Computed values

Nb9O21(PO4) in I-4, (120) surface, ending in O over O, O, O and O, from the bulk band edges by HSE06 => ionization energy 9.05 eV
PbSn3Te4 in Cmmm, (110) surface, ending in half a plane of PbSn over 2 Te, from the bulk band edges by HSE06 => ionization energy 3.60 eV
tetragonal Ti2Ni2GaSb (titanium nickel gallium antimonide) in I-42d, #122, (101) surface plane, TiSb termination above Ni and TiGa, from the bulk band edges by HSE06 => ionization energy 4.66 eV
LiNb13O33 in C2/m, (100) surface, ending in half a plane of O over Nb, O, half a plane of O, NbO, O, half a plane of O and NbO2, from the bulk band edges by r2SCAN => ionization energy 6.26 eV
hexagonal Y2O2(CN2) in P63/mmc, #194, (0001) surface plane, O termination above Y, from the bulk band edges by HSE06 => ionization energy 6.76 eV
Ca2InRhO6 in P21/c, (001) surface, ending in O over O, InRh, O, O and O, from the bulk band edges by r2SCAN => ionization energy 5.60 eV
orthorhombic RbAuSe (rubidium gold selenide) in Cmcm, #63, (100) surface plane, RbAuSe termination above RbAuSe, from the bulk band edges by HSE06 => ionization energy 4.83 eV
NdPO4 in P6222, (10-10) surface, ending in 2 O over NdP, from the bulk band edges by r2SCAN (remark: 4f levels left out) => ionization energy 7.77 eV